DFT results

DFT-PBE predicts that the ordered MnS0.5Te0.5(11-20) surface in R3m, no. 160 (8.3 Å film) has a surface energy per unit area of 0.29 J/m2.
SevenNet-0 (machine-learned potential) predicts that the Heusler VMn2Al(1 1 0) surface in Fm-3m, no. 225 (8.2 Å film) has a surface energy per unit area of 2.24 J/m2.
PBE+D4 gives the α-Bi2O3(0 1 0) surface (16.2 Å film) (remark: doubtful: it includes the strain energy of another functional's geometry) a surface energy per unit area of 0.59 J/m2.
DFT-PBE gives the NaTl-type LiCd(1 1 1) surface (15.5 Å film) a surface energy per unit area of 0.61 J/m2.
SevenNet-l3i5 (machine-learned potential) predicts that the (010) surface of IrAl3 in C2/m (4.4 Å film) has a surface energy per unit area of 1.75 J/m2.
MACE-MPA-0 (machine-learned potential) gives the Sr2N(11-20) surface in R-3m, no. 166 (7.6 Å film) a surface energy per unit area of 0.52 J/m2.
DFT-r2SCAN predicts that the TiNbCN(1 1 0) surface in P4/mmm, no. 123 (8.7 Å film) (remark: doubtful: it includes the strain energy of another functional's geometry) has a surface energy per unit area of 1.36 J/m2.
DFT-PBEsol predicts that the BaRu2P2(1 0 1) surface in I4/mmm, no. 139 (7.6 Å film) has a surface energy per unit area of 1.64 J/m2.
SevenNet-0 (machine-learned potential) gives the zinc-blende GaP(1 1 0) surface (17.3 Å film) a surface energy per unit area of 0.69 J/m2. Experiment gives the (110) surface of GaP (F-43m) a surface energy of 1.9 J/m² (zinc-blende, (110) face).
DFT (LDA) gives the (001) surface of RuAl in P213 (4.8 Å film) a surface energy per unit area of 2.27 J/m2.
EAM (force field) predicts that the Al2Cu(0 0 1) surface in C2/m, no. 12 (4.5 Å film) has a surface energy per unit area of 1.11 J/m2.
MS2 predicts that the ordered Ga0.5Al0.5As(0 1 0) surface in Pmc21, no. 26 (20.8 Å film) (remark: doubtful: it includes the strain energy of another functional's geometry) has a surface energy per unit area of 0.76 J/m2.
PBE+D4 gives the antifluorite Rb2S(1 1 1) surface (4.5 Å film) (remark: doubtful: it includes the strain energy of another functional's geometry) a surface energy per unit area of 0.15 J/m2.
DFT (LDA) predicts that the wurtzite BeSe(11-20) surface (3.7 Å film) (remark: doubtful: it includes the strain energy of another functional's geometry) has a surface energy per unit area of 0.54 J/m2.
rev-vdW-DF2 gives the ordered In0.2Ga0.8P0.6As0.4(11-20) surface in R3m, no. 160 (8.0 Å film) (remark: doubtful: it includes the strain energy of another functional's geometry) a surface energy per unit area of 0.70 J/m2.
DFT-PBEsol predicts that the fcc Ti(0 0 1) surface (18.3 Å film) has a surface energy per unit area of 1.77 J/m2. As measured, Ti (phase not stated) has a mean surface energy of 1.7 J/m² (high temperature, printed temperature unit doubtful).